Computed values

When the (111) surface of Mg36TcIr17 (P4/mmm) is calculated with r²SCAN, the surface energy is 1.66 J/m2. We ran GGA-PBEsol on a (311) slab of L21 InAu$_2$Ce (remark: perhaps lowered by a distortion) and found that its surface energy is 1.19 J/m2.